Within GGA-PBEsol, the band of the B-O stretch of O bonded to B and Si (one mode per cell) at the reacting site after the step O-H* + BCl3 → O-BCl2* + HCl on Q³ α-cristobalite SiO2(101) surface (4.9 SiOH nm⁻²) (in-plane cell area of 1.6 nm²) (remark: the product may have lower forms) is found to have a mean length of the stretching bonds of 1.338 Å.
W_{i} in zinc-blende gallium(III) arsenide (charge +1, spin 1/2, about C3v symmetry, nucleus: Ga with 4 As at 2.40 to 2.59 Å and 1 W at 2.58 Å, 2.58 Å from the atom with the most spin, mean of 3 alike) was studied in PBEsol on HSE06 geometries, where its net spin on the atom (in its Voronoi cell) equals 0.009 electrons.
The reaction CH3* + H* → CH4(g) (recombinative desorption) at two bonded surface atoms (Ga-CH3 and N-H) on otherwise clean GaN(10-10), strained by +1.5% in its plane (1.35 nm² cell) was studied in HSE06-D3(BJ)//r2SCAN+rVV10 (remark: r2SCAN+rVV10 missed its lab check on barriers), where its activation barrier equals 2.42 eV and its reverse barrier (from the adsorbed products) equals 1.00 eV.
Ga on Al's site next to Hf on Al's site in θ-Al2O3 [C2/m] (charge 0, spin 1/2, on the Al site with 4 O at a mean 1.77 Å and the Al site with 6 O at a mean 1.93 Å, about C1 symmetry, nucleus: Al with 6 O at 1.80 to 2.01 Å, 4.42 Å from the atom with the most spin) was studied in r2SCAN on HSE06 geometries (remark: this charge is never the stable one), where its quadrupole coupling eQVzz/h of ²⁷Al equals -6.71 MHz and its net spin on the atom (in its Voronoi cell) equals 0.008 electrons.
the oxidation of the Si-Si bond in the SiF3-SiF3 cluster (a model for silicon) by the HO2⁻ anion in aqueous medium (alternative path (not the lowest found) via multi-step oxidation, 3 extra explicit waters, 1 M etchant) was studied in LC-ωPBE-D3(BJ)/SMD//B3LYP-D4 (remark: this method missed its lab check), where its Gibbs energy barrier at 25 °C (largest rise from the reactants or any minimum reached first) equals 56.0 kJ/mol.
The reaction Si-O + HCl → Si-Cl + H-O of one molecule with one Si-O bond in Si30B8O72 model of borosilicate glass with four B for every 15 Si (attack at the Si of one SiO4 unit, 1.61 Å bond taken as typical, leaving O shared by 2 Si with a bridging angle of 144°) was studied in r2SCAN on r2SCAN+rVV10 geometries (remark: barely checked against measurements; the glass is a bond-switching model; probably about 0.2 eV too low, to judge by coupled cluster on molecules), where its transition-state energy (relative to the free gas and the empty glass) equals 1.79 eV and its activation barrier (from the molecule's lowest state beside the bond) equals 1.98 eV.
As on Si's site next to Cl on C's site in 4H-SiC [P63mc] (4H polytype, charge -1, spin 1/2, on the hexagonal site of C and the hexagonal site of Si, about C1 symmetry, nucleus: Si with 4 C at 1.88 to 1.89 Å, 2.67 Å from the atom with the most spin) was studied in PBEsol on HSE06 geometries (remark: the isotropic part lacks core polarization), where its isotropic ²⁹Si hyperfine coupling a equals -27.2 MHz and its axial ²⁹Si hyperfine coupling b (A∥ = a + 2b) equals -1.42 MHz.
Within r2SCAN-D4/SMD//B3LYP-D4, the aqueous cleavage of the Ga-O bond of GaCl2(H2O)-OGa(OH)2(H2O) (a cluster model of Ga2O3) by H3PO4 (3 further explicit waters, etchant at 1 mol/L, a path on which the metal first binds the new group) (remark: this method missed its lab check; includes the metal's uptake of water; the metal may hold too few waters; forms with a further bridge, which can be much lower, were left out) is found to have a Gibbs energy of the reactant complex relative to the separated reactants (25 °C) of -25.1 kJ/mol, a Gibbs energy of the first transition state relative to the separated reactants (Ga-O forms, 25 °C) of -9.8 kJ/mol, a Gibbs energy of the second transition state relative to the separated reactants (Ga-O breaks, 25 °C) of -5.2 kJ/mol and a Gibbs energy of the product complex relative to the separated reactants (25 °C) of -39.2 kJ/mol.
An added F atom (bonded to 2 Ga at 1.92 to 1.94 Å with an angle of 141°; 2.2 Å into the GaN from the interface at the Ga face (0001) of GaN) at an N vacancy with added F (charge 0; 2.2 Å into the GaN from the interface at the Ga face (0001) of GaN) in a stack of pseudomorphic Al0.25Ga0.75N on GaN(0001) was studied in HSE (remark: one small model of the interface; the alloy is an ordered stand-in), where its intrinsic-atomic-orbital (IAO) charge of F (ground state) equals -0.45 e.
Within r²SCAN, V on Si's site in beta-Si3N4 [P63/m] (charge +1) is found to have a displacement of V from the lattice site of 0.06 Å.
Si-site C at the commensurate MoSi2(110)/TaN(0001) heterointerface, with tetragonal MoSi2 and Ta-terminated TaN of WC type (solute coverage 1 atom per 0.71 nm², 4:9 coincidence cell, 0.1° rotation, TaN strained 2.8% and 2.5%) was studied in RPBE (remark: the same calculation in r2SCAN missed its lab check; an idealized interface, with no sites tried inside the TaN; the conductor would break within itself first), where its Rice-Wang change in the work of separation per solute atom (negative if embrittling) (solute on the TaN fracture surface) equals -0.90 eV.
An O atom (bonded to 4 In; 3.78 Å from the defect) at two interstitial H from a split H2 (charge 0; as one H on metal and a hydroxyl; the metals nearest to either H are In at 1.9 Å, In at 2.0 Å, In at 2.5 Å, In at 2.6 Å and In at 2.7 Å) in amorphous indium gallium zinc oxide with an atomic ratio of In:Ga:Zn = 10:1:1 was studied in r²SCAN (remark: not checked against measurements; a learned potential made the glass; with the core hole its sign may differ), where its initial-state O 1s binding-energy shift (relative to its element's mean in the defect-free film) equals 0.36 eV and its initial-state O 1s binding-energy shift (relative to the same atom without the defect) equals 0.14 eV.
Within rev-vdW-DF2//r2SCAN+rVV10, the etch step *TiCl + HF(g) → *TiCl-F + H (on 1 O) (HF splitting its H-F bond) on rutile TiO2(110) slab chlorinated to 2.6 terminal Cl and 2.6 bridging Cl per square nanometer (surface area of 1.15 nm² per cell) (remark: not checked against measurements; a barrierless path may exist; a higher saddle may lie on the way; includes the strain of a crowded layer; other bonds change too; sensitive to the slab's thickness; the product isn't quite the equation's; the saddle covers only a later part of the step; the saddle covers only part of the step; the saddle may be that of another motion) is found to have a reverse barrier of 0.57 eV.
the aqueous [TiF(OH)4]⁻/[TiF(OH)3(H2O)2]⁻ couple (H2O, one H⁺ and one e⁻ consumed) was studied in LC-ωPBE-D3(BJ)/SMD//B3LYP-D4 with no outer waters (remark: the same calculation in ωB97M-V/SMD missed its lab check; the method's mean absolute error on like measurements is 0.44 V), where its standard reduction potential vs SHE equals -0.51 V.
Within TASK on r2SCAN geometries, Mg-doped GaAlAs2 (P-4m2, 6.25% of Al sites substituted, 6.8×10²⁰ cm⁻³) (ordered alloy phase, periodic dopants in the neutral charge state, undoped r2SCAN lattice vectors, spin-orbit effects omitted) (remark: not checked against measurements) is found to have a Fermi level below the valence band edge (undoped host with as many holes in jellium) of 0.192 eV.
Within r2SCAN ΔSCF, an In atom (with a share of the trapped electrons; neighbours O at 2.10, 2.14, 2.21 and 2.22 Å; nearest metal Zn at 3.10 Å; 1.92 Å from the defect) at an O vacancy (charge 0; the missing O was bonded to 3 In; nearest metals In at 1.9 Å, In at 1.9 Å, In at 2.3 Å, Zn at 3.5 Å and Zn at 3.5 Å) in amorphous indium gallium zinc oxide with an atomic ratio of In:Ga:Zn = 3:1:2 (remark: not checked against measurements; a learned potential made the glass) is found to have a core-level In 3d binding-energy shift (relative to its element's mean in the defect-free film) of -0.33 eV.